Computed values

formula  symmetry  case  theory  remark  result
SrMgBr4  R-3m  -  LDA (VWN)  -  theoretical smallest direct gap 2.876 eV
Co3Pd2Ni2  R3m  -  PET-OMat-S (machine-learned potential)  without LO-TO splitting  top optical phonon 267 cm⁻¹
Ni2Ge (dinickel germanide)  P6_3/mmc  (0001) biaxial strain, ε_∥ = +2%, ε_⊥ = 0  BLYP  -  density of states within about 0.2 eV of the Fermi level 0.711 states/eV per atom; energy relative to the unstrained cell 10.84 meV/atom; mean in-plane stress, positive in tension 6.517 GPa
Zn3STe2  P3m1  -  PBE  -  lowest optical phonon at the zone centre (negative if imaginary) 38.57 cm⁻¹
ReAg2Cl6  R-3  -  HSE06@PBE  not the ground state  theoretical band gap 2.38 eV
ScInGa2O6  Cm  under biaxial strain of -1% in the (001) plane  PBE  -  theoretical smallest direct gap 2.006 eV
GeSi2C2Sn  P3m1  under biaxial strain of +1.5% in the (0001) plane  PBEsol  -  lattice constant a 3.545 Å; lattice constant c 17.51 Å; density 4.734 g/cm³; mean distance to the nearest neighbour 2.099 Å; shortest distance from C to its first shell of neighbours 1.889 Å; longest distance from C to its first shell of neighbours 2.205 Å
zinc blende SiGe  -  -  rev-vdW-DF2  -  hole mass (harmonic mean over directions) 0.133 m_e
Ni2Mo  P63/mmc  -  PBE  -  volume 12.3 Å³ per atom
Fe3N4  Fd-3m  -  PBEsol  -  bulk modulus 299 GPa
Cu2NiSn  F-43m  at 5 GPa  r2SCAN  -  theoretical band gap 0.00 eV
HfZr2GeO8  I-4  -  PBEsol  -  volume 10.8 Å³ per atom